AlGaAsSb in R3m (-3% biaxial strain in the (0001) plane) was studied in PBE (remark: doubtful: it includes the strain energy of another functional's geometry), where its strain energy equals 38.03 meV atom⁻¹.
CrMnLaGe2 in I-4m2 was studied in PET-OMat-S (machine-learned potential) (remark: not the ground state), where its incompressibility equals 77 GPa.
VSTe in R3m (at 2 GPa) was studied in LDA, where its DOS near E_F (about ±0.2 eV) equals 1.165 states/eV per atom, its mean Fermi speed equals 1.572 10⁵ m/s, its spin polarisation near the Fermi level equals -5.52 % and its largest local magnetic moment (spin contribution) equals 0.123 μB.
Within r2SCAN+rVV10, ZnCoO2 in P1 (on the lattice of MnZnO2) is found to have a net magnetization of 0.0 Bohr magnetons per atom.
Within PBEsol, VHgPb3P4 in P-43m (at 4 GPa) is found to have a cell volume per atom of 25 A^3/atom.
A 2D sheet of InS was studied in PBE+D2, where its electron band mass equals 0.24 m_e.
Al8As7P in Pmm2 was studied in GFN1-xTB (tight binding), where its lowest optical phonon frequency at Γ (imaginary shown as negative) equals 43.71 cm-1.
TiCrN2 in R-3m (at 1.5 GPa) was studied in PBEsol, where its cell volume per atom equals 9 A^3/atom.
BiAgCs2F6 in Fm-3m was studied in PBEsol+D3(BJ), where its electron band mass equals 0.73 m_e.
TiHfCSi in Pmn21 (+2.4% biaxial strain in the (001) plane) was studied in SCAN, where its DOS near E_F (about ±0.2 eV) equals 0.442 states/eV per atom, its strain energy equals 15.66 meV atom⁻¹ and its mean in-plane normal stress in the tension-positive convention equals 6.911 GPa.
Within PBEsol, InGe2NbO6 in P4/mmm (remark: without LO-TO splitting) is found to have an ω_max(Γ) of 813 cm-1.
Ca2MgCdN2I2 in Cmm2 was studied in PBEsol, where its cell volume per atom equals 25 A^3/atom.
Within PBE, TaTiCSi in R3m is found to have a unit-cell edge length a of 3.078 Å, a lattice parameter c of 19.96 Å, a calculated density of 8.184 g cm⁻³ and an average nearest-neighbor distance of 2.291 Å.
pyrophanite (MnTiO3) in R-3 (+1.12% shear strain between [1-100] and [11-20]) was studied in PBE (remark: doubtful), where its orientationally averaged effective hole mass (harmonic average) equals 2.839 m_e.
Within PBE+D3(BJ), TiMoS4 in P-6m2 (on the lattice of WMoS4) is found to have an average nearest-neighbor distance of 2.393 Å and a mean distance between the titanium site and the 6 closest atoms of 2.388 Å.
Within PET-OMat-S (machine-learned potential), NiNaKF4 in Fmm2 (at 5 GPa) is found to have a cell volume per atom of 13 A^3/atom.